First-principles data

Ge1 Ti1 V1 in Ima2, orthorhombic was studied in r²SCAN, where its density equals 6.339 g/cm³, its mean distance to the nearest neighbour equals 2.556 Å, its lattice constant a equals 5.054 Å, its lattice constant b equals 5.980 Å, its lattice constant c equals 5.945 Å and its mean distance from the V site to its 5 nearest neighbours equals 2.572 Å.
Within r²SCAN, Mg1 O2 in Pa3̄, cubic (-1% biaxial strain in the (001) plane) is found to have a density of 3.357 g/cm³, a mean distance to the nearest neighbour of 1.677 Å, a shortest distance from Mg to its first shell of neighbours of 2.060 Å, a longest distance from Mg to its first shell of neighbours of 2.083 Å and a strain normal to the (001) plane of 0.607 %. As measured, unstrained Mg1 O2 (Pa-3) has a density of 3.3 g/cm³.
Within r²SCAN, Ba1 Ca1 In2 Zn2 in P3̄m1, trigonal is found to have a density of 5.446 g/cm³, a mean distance to the nearest neighbour of 2.996 Å, a lattice constant a of 4.799 Å, a lattice constant c of 8.222 Å and a mean distance from the In site to its 3 nearest neighbours of 2.772 Å.
Ag1 O3 S1 V1 Zn1 in P1, triclinic was studied in PBEsol, where its density equals 4.393 g/cm³, its mean distance to the nearest neighbour equals 1.906 Å, its lattice constant a equals 4.985 Å, its lattice constant b equals 5.258 Å, its mean distance from O to its 2 nearest neighbours equals 1.820 Å and its mean distance from S to its 2 nearest neighbours equals 2.254 Å.
Ag1 H4 Mo1 N1 O4 in I4̄, tetragonal was studied in HSE06+D3, where its density equals 3.165 g/cm³, its mean distance to the nearest neighbour equals 1.492 Å, its lattice constant c equals 5.978 Å and its mean distance from the O site to its first shell of neighbours equals 1.764 Å.
Within rVV10, As4Te3SeCl4 in P1 is found to have a density of 4.559 g/cm³, a mean distance to the nearest neighbour of 2.729 Å, a lattice constant a of 7.189 Å, a lattice constant b of 7.500 Å, a lattice constant c of 7.814 Å and a mean distance from Se to its 3 nearest neighbours of 2.626 Å.
P1 S1 Ti1 in P4/nmm, tetragonal was studied in r²SCAN, where its density equals 4.156 g/cm³, its mean distance to the nearest neighbour equals 2.533 Å, its lattice constant a equals 3.452 Å, its lattice constant c equals 7.439 Å and its mean distance from the Ti site to its 9 nearest neighbours equals 2.600 Å.
Within r²SCAN, Cu2 Pt1 Rh1 Te8 in C2/m, monoclinic is found to have a density of 7.821 g/cm³, a mean distance to the nearest neighbour of 2.636 Å, a lattice constant a of 10.72 Å, a lattice constant b of 7.947 Å, a lattice constant c of 8.840 Å and a β of the conventional cell of 125.4 °.
Cs3BrCl2 in Cmcm was studied in r²SCAN, where its density equals 3.400 g/cm³, its mean distance to the nearest neighbour equals 3.521 Å, its lattice constant a equals 14.71 Å, its lattice constant b equals 8.458 Å, its lattice constant c equals 8.630 Å and its mean distance from Cl to its 6 nearest neighbours equals 3.528 Å.
Within r²SCAN, C2 Ru1 in Immm, orthorhombic is found to have a density of 7.473 g/cm³, a mean distance to the nearest neighbour of 1.601 Å, a lattice constant a of 2.781 Å, a lattice constant b of 4.436 Å, a lattice constant c of 4.507 Å and a mean distance from the C site to its first shell of neighbours of 1.349 Å.
InGaSTe in Pmn21 was studied in PBEsol, where its density equals 5.529 g/cm³, its mean distance to the nearest neighbour equals 2.477 Å, its lattice constant a equals 4.061 Å, its lattice constant c equals 10.53 Å and its mean distance from Te to its 3 nearest neighbours equals 2.721 Å.
Within r²SCAN, BaMgO2 in P4/mmm is found to have a density of 4.821 g/cm³, a mean distance to the nearest neighbour of 2.535 Å, a mean distance from Mg to its 6 nearest neighbours of 2.555 Å and a mean distance from Ba to its 6 nearest neighbours of 2.555 Å.